DFT results

RPBE//rev-vdW-DF2 predicts that O loss from CH3NC(CH3)(O)NCH3* to give Me-amd* + O* on the Ru(10-15) facet (Me-amd: N,N'-dimethylacetamidinate) has an activation barrier from the adsorbed reactant of 0.41 eV.

r2SCAN+rVV10//rev-vdW-DF2 predicts that the CH3N(CH3)CHC(CH3)O* → CH3N(CH)CH3* + CH3CO* step on the Ni-terminated (100) facet of δ-Ni2Si, indexed with b < a < c (remark: the same calculation in rev-vdW-DF2 missed its lab check) has an activation barrier from the adsorbed reactant of 1.38 eV.

optB88-vdW//rev-vdW-DF2 predicts that the MoSi2(10-11) surface reaction MoO2Cl* → MoOCl* + O* (hexagonal crystal structure, Si-terminated slab) (remark: the same calculation in rev-vdW-DF2 missed its lab check; only an estimate, as no saddle converged) has an activation barrier from the adsorbed reactant of 0.66 eV.

RPBE//rev-vdW-DF2 predicts that the loss of one H atom from adsorbed AlHI to the Mo(110) surface, leaving AlI* and H* (remark: an adsorbate has partly split) has an activation barrier from the adsorbed reactant of 0.01 eV.

rev-vdW-DF2 predicts that SiI2CH3* → CH3* + SiI2* on Cu(111) (remark: this method missed its lab check; the barrier may be too low, as DFT didn't follow the whole path) has an activation barrier from the adsorbed reactant of 1.39 eV.

RPBE//rev-vdW-DF2 gives HCl decomposition (HCl* → Cl* + H*) over N-modified Rh(111) with 6.0 N adatoms per nm² (cell cross-section 1.01 nm^2) (remark: the layer has a lower arrangement that the search missed; the layer rearranges into a lower form than its reference) an activation barrier from the adsorbed reactant of 0.04 eV.

optB88-vdW//rev-vdW-DF2 gives CO2(ads) → CO(ads) + O(ads) on RhAl(110) with mixed Al/Rh termination (remark: the same calculation in rev-vdW-DF2 missed its lab check) an activation barrier from the adsorbed reactant of 0.39 eV and an energy of the transition state relative to the gas-phase reactant of -0.15 eV.

RPBE//rev-vdW-DF2 gives the reaction Ir(EtCp)(cod)* → Ir(cyclo[CCH2CH2CHCHCH2CH2CH])(EtCp)* + H* on Ir(111) precovered with 0.6 (EtCp) per nm² (1.61 nm² cell, cod: 1,5-cyclooctadiene) (remark: the reactant is unbound in this method, so this means little) an activation barrier from the adsorbed reactant of 0.94 eV.

optB88-vdW//rev-vdW-DF2 predicts that the ZnF(a) → Zn(a) + F(a) dissociation step on the W(110) facet (remark: the same calculation in rev-vdW-DF2 missed its lab check) has an activation barrier from the adsorbed reactant of 0.02 eV.

r2SCAN+rVV10//rev-vdW-DF2 gives SiH3OC(CH3)(CHC(CH3)(O))(a) → SiH2OC(CH3)(CHC(CH3)(O))(a) + H(a) on cobalt(0001) (remark: the same calculation in rev-vdW-DF2 missed its lab check; a lower, chelated state may have been missed; the path may rise further; it probably has a faster way to split; only an estimate, as no saddle converged; further bonds break past the saddle) an activation barrier from the adsorbed reactant of 0.27 eV.

rev-vdW-DF2 predicts that SiH2I2* → SiHI2* + H* on Si-terminated TiSi(210) (b < c < a) (remark: this method missed its lab check; it probably has a faster way to split) has an activation barrier from the adsorbed reactant of 0.27 eV and an energy of the transition state relative to the gas-phase reactant of -1.81 eV.